DFT results

W_Ga accompanied by added H near the interface of an a-SiO₂ layer on a-InGaZnO₄ (model #2), 2.5 Å into the amorphous InGaZnO4 from interface 1 by TASK (remark: one site in one model; one charge is only metastable; the glass itself may hold the carrier; the passivant doesn't stay bonded at the defect; includes a wider rearrangement of the stack; an unsure charge correction; its depth differs with its charge; the same calculation in HSE06 missed its lab check) -> Et − Ev (+4/+3), a-InGaZnO₄ 2.54 eV, Et − Ev (+2/+1), a-InGaZnO₄ 2.56 eV